## substitutional B on a threefold-coordinated C site with three Si neighbors near the 4H-SiC/SiO₂ interface (polar faces), interface 2 (SiO₂ on the carbon face, (0001̄), of 4H-SiC), 1.0 Å into the 4H-SiC
HISS results
remark: one site in one model; the same calculation in HSE06 missed its lab check
transition level above valence band of 4H-SiC (+1/0): 0.10 eV
transition level above valence band of 4H-SiC (0/-1): 2.59 eV